DFT results

Rb2PoBr6 [Fm-3m], (111) surface, 12.5 Å film
functional: r²SCAN
ionization potential: 6.69 eV

Cs2AuH5 [I4mm], (100) surface, 15.5 Å film
functional: PBEsol
ionization potential: 3.12 eV